Within r²SCAN, Al2AsSe [P4/mmm] is found to have a magnetic moment of 0.0 μ_B/atom.